| crystal | symmetry | case | functional | result |
|---|---|---|---|---|
| NiPtMo(100) | #44 | 5.4 Å thick | LDA | calculated band gap 0.00 eV |
| PtSrAs(11-20) | #194 | 6.4 Å thick | PBE | D(E) averaged from about 0.4 eV below to about 0.4 eV above E<sub>F</sub> 0.884 states/eV per atom |